V_O with added S near the a-HfO2/a-In2O3 interface, 6.5 Å into the a-In2O3 from interface 1 by HSE06 hybrid DFT (remark: one site in one model; one charge is only metastable; the glass itself may hold the carrier; this method missed its lab check) => transition level above valence band of amorphous In2O3 (+2/+1) 2.10 eV